TaIrCo2 [P4/mmm, #123] | PET-OMat-S (machine-learned potential) | C44: 187.9 GPa | isotropic Poisson ratio (VRH): 0.249 | v_L (polycrystal): 5.467 km s⁻¹ | transverse sound velocity v_t of the polycrystalline aggregate: 3.159 km s⁻¹ | elastic Debye temperature θ_D: 442.5 K
AlB3N2P2 [Imm2] | PBE+D3(BJ) | calculated electronic band gap: 1.02 eV
wurtzite lithium chloride, -2.4% biaxial strain parallel to (0001) | DFT (PBE) | minimum optical phonon frequency ω_min at the Γ point (imaginary modes negative): 68.67 cm-1 | ε_∞ (isotropic average): 2.476; vs experimental value: unstrained LiCl (Fm-3m): electronic permittivity 2.8 (square of refractive index)
L12 Pt3Al, +1.5% uniaxial strain parallel to [110] | PET-OMat-S (machine-learned potential) | mean atomic volume: 15.1 Å³ per atom
pyrochlore yttrium pyrogermanate [Fd-3m, #227], -1.2% uniaxial strain parallel to [111] | HSE06@PBE | calculated electronic band gap: 5.13 eV
Ba4La2Co6O13 [Fmmm, #69] | r2SCAN meta-GGA | maximum site-projected spin moment: 2.500 Bohr magnetons
Ba2BiNbO6 [I4/m, #87] | DFT (PBEsol) | E_f: -2.60 eV atom⁻¹
MoRu2Ni2Al4 [P3m1], on the lattice of MoRu2Pt2Al4 | rSCAN | N(E) within ~0.2 eV of E_F: 0.761 states/eV per atom
ordered PtGe0.5Si0.5 [Pmma, #51] | PET-OMat-S (machine-learned potential) | E_f: -0.47 eV atom⁻¹
C15 CaPd2 [Fd-3m] | DFT (PBE) | mean atomic volume: 19.6 Å³ per atom
MgCo6P4 [P-6m2], +2% uniaxial strain along [0001], other dimensions held | DFT (PBEsol) | N(E) within ~0.4 eV of E_F: 0.587 states/eV per atom | ΔE vs. the undeformed cell: 4.428 meV/atom | σ (uniaxial, tension positive): 6.298 GPa
GaAlAsSb [P3m1, #156] | GW (G0W0 from PBE) | calculated electronic band gap: 0.78 eV